First-principles data

We ran SCAN on α-MgSO4 (ε_[010] = -1.5%, uniaxial) and found that its calculated smallest direct gap is 6.684 eV.